Pd2S3 in Pmmn by r²SCAN+rVV10 -> net magnetization 0.00 μB per atom
Al2BeTe4 in I-4, (100) face by r²SCAN -> γ_surf 0.44 J m⁻²
Pd4SrAs2 in Cmmm, (150) face by r²SCAN -> E_vac − EF 4.09 eV
SnGeO4 in Cmmm by r²SCAN+rVV10 -> density ρ 6.67 g/cc, decomposition energy ΔEd (compound minus competing phases) 50 meV atom⁻¹, E_coh per atom 5.03 eV per atom